Formula, Symmetry, System, Method, Result
Zr₄Sb₂O₁₁, C2/c, -, r²SCAN, theoretical density 5.86 g/cm3; formation energy ΔEcp relative to the most competing phases 37 meV atom⁻¹; E_coh per atom 6.49 eV/atom
BaAu₂S₂, I4₁/amd, -, r²SCAN, theoretical density 7.30 g/cm3; formation energy ΔEcp relative to the most competing phases -59 meV atom⁻¹; E_coh per atom 4.06 eV/atom
Li₃Be₂(PO₄)F₄, I4̄, non-spin-polarized, r²SCAN, theoretical density 2.46 g/cm3; E_coh per atom 5.18 eV/atom
V₆Si₂AsSe₆, P1, -, r²SCAN, theoretical density 5.26 g/cm3; formation energy ΔEcp relative to the most competing phases 286 meV atom⁻¹; E_coh per atom 4.28 eV/atom; N(EF) 0.36 per eV per atom